Simulation summary

NbNiRhZn (I-4m2) by r2SCAN -> NN Nb–Ni separation 2.66 Å, NN Nb–Rh separation 2.66 Å, NN Ni–Zn separation 2.66 Å
monoclinic Na2Mn2TiTe6 (C2/m) by r2SCAN+rVV10 -> NN Ti–Te separation 2.76 Å, NN Mn–Te separation 2.79 Å, NN Na–Te separation 3.17 Å
tetragonal Y2RuAlC (P4/mmm) by r2SCAN -> NN Ru–C separation 1.95 Å, NN Y–C separation 2.48 Å, NN Y–Al separation 3.15 Å
cubic RhPdCuAl (F-43m) by r2SCAN -> NN Pd–Cu separation 2.58 Å, NN Rh–Al separation 2.58 Å, NN Rh–Cu separation 2.58 Å
cubic Ti2RhGa (F-43m) by r2SCAN -> NN Ti–Ga separation 2.69 Å, NN Ti–Rh separation 2.69 Å, Ti–Ti nearest-neighbor distance 2.69 Å
trigonal Sc2Rh3In (P-3m1) by r2SCAN -> NN Sc–Rh separation 2.72 Å, NN Rh–In separation 2.76 Å
rhombohedral La2SI2 (R-3m) by r2SCAN+rVV10 -> NN La–S separation 2.90 Å, NN La–I separation 3.27 Å
monoclinic RbAmGeS4 (P2_1) by r2SCAN+rVV10 -> NN Ge–S separation 2.19 Å, NN Am–S separation 2.83 Å, NN Rb–S separation 3.30 Å
orthorhombic Li2Ce2Ge3 (Cmcm) by r2SCAN -> Ge–Ge nearest-neighbor distance 2.49 Å, NN Li–Ge separation 2.59 Å, NN Li–Ce separation 3.13 Å, NN Ce–Ge separation 3.16 Å
RbTl2AuO2 (Pnnm) by r2SCAN+rVV10 -> NN Au–O separation 2.01 Å, NN Tl–O separation 2.36 Å, NN Rb–O separation 2.83 Å
trigonal CaLaCu2Ga2 (P-3m1) by r2SCAN -> NN Cu–Ga separation 2.48 Å, NN Ca–Cu separation 3.15 Å, NN La–Ga separation 3.23 Å
Mg5MnSb4 (P3m1) by r2SCAN+rVV10 -> NN Mg–Sb separation 2.79 Å, NN Mn–Sb separation 2.79 Å
orthorhombic K2CoSiO4 (Pca2_1) by r2SCAN+U -> NN Si–O separation 1.63 Å, NN Co–O separation 1.96 Å, NN K–O separation 2.61 Å
orthorhombic ScZrAu6 (Pmm2) by r2SCAN -> Au–Au nearest-neighbor distance 2.87 Å, NN Sc–Au separation 2.88 Å, NN Zr–Au separation 2.88 Å
monoclinic Mg2CoWO6 (P2_1/c) by r2SCAN+U -> NN W–O separation 1.90 Å, NN Co–O separation 1.99 Å, NN Mg–O separation 2.04 Å
monoclinic BaLa3Cr3TiO12 (P2/c) by r2SCAN+U -> NN Ti–O separation 1.93 Å, NN Cr–O separation 1.96 Å, NN La–O separation 2.46 Å, NN Ba–O separation 2.64 Å
monoclinic LaY3Mg6 (P2_1/m) by r2SCAN -> Mg–Mg nearest-neighbor distance 3.18 Å, NN Y–Mg separation 3.20 Å, NN La–Mg separation 3.25 Å
tetragonal TiMo5Al2 (P-4m2) by r2SCAN -> NN Ti–Mo separation 2.47 Å, Mo–Mo nearest-neighbor distance 2.49 Å, NN Mo–Al separation 2.76 Å
monoclinic Sr3AsP (P2_1/c) by r2SCAN+rVV10 -> NN Sr–P separation 2.94 Å, NN Sr–As separation 3.17 Å
monoclinic Na2MnInS4 (P2/m) by r2SCAN -> NN Mn–S separation 2.45 Å, NN In–S separation 2.59 Å, NN Na–S separation 2.81 Å
alpha-Tl2Te2O5 by r2SCAN+rVV10 -> NN Te–O separation 1.88 Å, NN Tl–O separation 2.54 Å
NdGa2 (P6/mmm) by r2SCAN -> Ga–Ga nearest-neighbor distance 2.45 Å, NN Nd–Ga separation 3.27 Å
monoclinic Y3InTe (P2_1/m) by r2SCAN+rVV10 -> NN Y–In separation 3.07 Å, NN Y–Te separation 3.10 Å
orthorhombic La8MgGa2 (Immm) by r2SCAN -> La–La nearest-neighbor distance 2.95 Å, NN La–Ga separation 3.25 Å, NN La–Mg separation 3.48 Å